1. Nb3B2 (P4/mbm, no. 127), Br replacing B, substitution level 1/12: r2SCAN+D3(BJ) electronic DOS in a window of about ±0.4 eV centered on the Fermi energy 0.301 states/eV per atom